{"compound": "ordered MoSSe₀.₅Te₀.₅", "system": "Br_Se defect in a sheet, sublattice concentration 1/6", "method": "hybrid DFT (HSE06)", "a [angstrom]": 3.287, "lattice parameter b [angstrom]": 5.631, "geometric thickness (center to center of the outermost atoms) [angstrom]": 3.751, "⟨dNN⟩ (dopant site, 3-fold coordination) [angstrom]": 2.656, "relative change in area per atom [%]": 0.671}
{"compound": "chalcopyrite CdSiAs₂", "space_group": "No. 122", "system": "Au_Cd defect, sublattice concentration 1/10", "method": "DFT (r2SCAN)", "a [angstrom]": 5.919, "c lattice constant [angstrom]": 10.87, "⟨dNN⟩ (dopant site, 4-fold coordination) [angstrom]": 2.554, "relative change in volume per atom [%]": -0.620}
{"compound": "ScFeCo2Sb2", "space_group": "Pmn21", "system": "Pt substituting for Fe, 1 in 4", "method": "DFT (r2SCAN)", "a [angstrom]": 4.220, "lattice parameter b [angstrom]": 8.339, "c lattice constant [angstrom]": 5.951, "⟨dNN⟩ (dopant site, 10-fold coordination) [angstrom]": 2.800, "relative change in volume per atom [%]": 1.093}
{"compound": "FeAl6Ge2", "space_group": "P31m", "system": "Si substituting for Ge, 1 in 12", "method": "DFT (r2SCAN)", "a [angstrom]": 6.718, "c lattice constant [angstrom]": 3.615, "relative change in volume per atom [%]": -0.440}
{"compound": "Hf₄SnSe₈Te₂", "space_group": "No. 156", "system": "Br_Te defect (site 1 of 2), sublattice concentration 1/6", "method": "r2SCAN+D3(BJ)", "a [angstrom]": 3.796, "c lattice constant [angstrom]": 31.70, "⟨dNN⟩ (dopant site, 3-fold coordination) [angstrom]": 2.810, "relative change in volume per atom [%]": -0.610}
{"compound": "CmO₂", "space_group": "No. 225", "system": "In_Cm defect, sublattice concentration 1/8", "method": "DFT-PBEsol", "a [angstrom]": 5.334, "⟨dNN⟩ (dopant site, 8-fold coordination) [angstrom]": 2.300, "relative change in volume per atom [%]": -1.309}
{"compound": "BaPdNiZn", "space_group": "No. 160", "method": "DFT (r2SCAN)", "a [angstrom]": 4.344, "c lattice constant [angstrom]": 16.37}
{"compound": "Y₃ScO", "space_group": "No. 221", "method": "DFT (r2SCAN)", "a [angstrom]": 4.875}